We ran r2SCAN+rVV10 on Ba3SnS4 [R3m] and found that its electron effective mass is 0.86 electron masses.
When WC-type hafnium monosulfide is calculated with DFT-r2SCAN, the width of the hyperbolic range of photon energy is 0.00 eV, the chroma C* is 4, the lightness L* is 75, the redness a* is 1, the yellowness b* is 4 and the share of sunlight that a flat surface absorbs is 53 %.
When GeSi5P4 [C2/m] (temperature: 300) is calculated with DFT-r2SCAN, the share of the heat-carrying phonons' scattering that is by four-phonon collisions at 300 K by the Boltzmann equation in r2SCAN is 5 % and the free path beyond which half of the heat is carried at 300 K by the Boltzmann equation in r2SCAN is 391.2 nm.
We ran r2SCAN+D4 on TeSe [P3221] and found that its formation energy is -0.01 eV per atom.
We ran DFT-r2SCAN on intermetallic Mg2Tl [Pnma] and found that its formation energy is -0.06 eV per atom.
When CaTe2 (calcium telluride) [Pa-3] is calculated with DFT-HSE06, the theoretical least direct gap is 2.64 eV.
When CaBa2SeO6 [Fm-3m] is calculated with G0W0 from r2SCAN, the theoretical band gap by G0W0 to which the spectrum is moved is 4.94 eV and the theoretical band gap by G0W0 is 4.94 eV.
When intermetallic Mg2PdIn2 [P4/mmm] is calculated with DFT-r2SCAN, the volume is 20.5 Å³ per atom.
When Li2RhAs (lithium rhodium arsenide) [F-43m] is calculated with anisotropic Eliashberg theory in PBEsol, the superconducting temperature by anisotropic Eliashberg theory is 7.8 K.
We ran r2SCAN+rVV10 on K2MgH4 (potassium magnesium hydride) [I4/mmm] and found that its density is 1.65 g/cm³, its energy above competing phases is -5 meV/atom and its cohesive energy is 2.23 eV/atom.
We ran r2SCAN+U on Li3CrO3F [Pmmm] and found that its volume is 8.0 Å³ per atom.
We ran r2SCAN+rVV10 on NaMgAs (sodium magnesium arsenide) [P63mc] and found that its formation energy is -0.70 eV per atom.
We ran r2SCAN+rVV10 on WBa3O3N2 [I4cm] and found that its theoretical band gap is 2.81 eV.
When TlFeSe2 (thallium iron selenide) [I-4m2] is calculated with DFT-r2SCAN, the formation energy is -0.43 eV per atom.
When KZnP (potassium zinc phosphide) [P63/mmc] is calculated with a calculation of effective masses (r2SCAN on HSE06's structure, without spin-orbit coupling), the hole mass in the lightest direction is 0.31 mₑ, the hole mass in the heaviest direction is 7.57 mₑ, the holes' distance to the next band at their edge is 0.00 eV, the electrons' least distance to the next band, among the states near their edge is 0.68 eV, the holes' least distance to the next band, among the states near their edge is 0.00 eV and the mean mass of the heavier carrier in r2SCAN is 0.46 mₑ.
When CaNiZnGe2 (calcium nickel zinc germanide) [I-4m2] is calculated with DFT-PBEsol, the resistivity at 300 K of a square wire 8 nm wide is 25.9 μΩ cm.
When WMoO6 (tungsten molybdenum oxide) [P1] is calculated with r2SCAN+rVV10, the formation energy is -2.20 eV per atom.
We ran a calculation of effective masses (r2SCAN on HSE06's structure, without spin-orbit coupling) on ZnAlAsSe [Pmm2] and found that its mean hole mass is 0.41 mₑ, its density-of-states mass of the electrons is 0.18 mₑ, its electron mass in the lightest direction is 0.15 mₑ, its electron mass in the heaviest direction is 0.23 mₑ, its electrons' distance to the next band at their edge is 0.83 eV and its density-of-states mass of the holes is 1.50 mₑ.
We ran DFT-r2SCAN on Hg2LiS2I [Cmc21] and found that its density is 5.97 g/cm³, its energy above competing phases is 16 meV/atom and its cohesive energy is 2.22 eV/atom.
We ran r2SCAN+rVV10 on CsCuHfTe3 (cesium copper hafnium telluride) [Cmcm] and found that its magnetic moment is 0.00 μB per atom.
When RbMg2GaF6 (rubidium magnesium gallium fluoride) [R3m] is calculated with DFT-r2SCAN (remark: without LO-TO splitting), the highest zone-center phonon is 476 cm⁻¹.
We ran DFT-r2SCAN on Ca2NiH6 (calcium nickel hydride) [I4/mmm] and found that its volume is 9.1 Å³ per atom.
We ran DFT-r2SCAN on TiP (titanium(III) phosphide) [P63/mmc] and found that its formation energy is -1.31 eV per atom. Experiment gives it a formation enthalpy of -1.47 eV/atom (hexagonal, 298 K).
We ran r2SCAN, with a core hole on YTe5 (yttrium telluride) [P4/nmm] (element: Te) and found that its mean Te 3d5/2 binding energy with a core hole is 572.39 eV and its range of the Te 3d5/2 binding energies over the sites is 0.75 eV.